First-principles data

crystal, space group, functional, "relative energy of the lowest competing CSP structure (this crystal = 0, both MLIP-relaxed) [meV atom⁻¹]"
orthorhombic Ag2Mn, Immm, a learned potential, -1
orthorhombic BiSc3Sb2, Immm, a learned potential, -5
NiSi5P4, I-4, a learned potential, 97